{"compound": "niobium monophosphide (NbP)", "space_group": "P6₃/mmc", "system": "starting from the NiAs-type structure", "method": "r2SCAN", "remark": "doubtful: it includes the strain energy of another functional's geometry", "energy relative to the I41md structure [meV/atom]": 75.55}